First-principles data

| compound | symmetry | method | magnetic moment [μB/atom] |
|---|---|---|---|
| manganese iron boride (Mn3FeB4) | Imm2 | PBE | 0.8 |